Calculations on interstitial Na in Ge4SeS3 (P-1) (an ordered alloy) with r2SCAN+rVV10 (remark: the guest may have taken a host atom's site; this charge state isn't settled) yield a nearest-neighbor Na-S distance (charge state -1) of 2.72 Å.